MACE-MPA-0 (machine-learned potential) run on ZrTi2Al2 (space group P4/mbm) finished: elastic tensor component C44 = 84.40 GPa, Poisson's ratio (Voigt–Reuss–Hill average) = 0.259, polycrystalline longitudinal elastic wave velocity vl = 7.018 km/s, shear sound speed (polycrystalline) = 4.004 km/s, θD^el = 509.0 K
HSE06 run on LaMnGa (space group #129) (remark: not the ground state; doubtful) finished: elastic tensor component C44 = 26.57 GPa, Poisson's ratio (Voigt–Reuss–Hill average) = 0.263, polycrystalline longitudinal elastic wave velocity vl = 4.011 km/s, shear sound speed (polycrystalline) = 2.275 km/s, θD^el = 259.2 K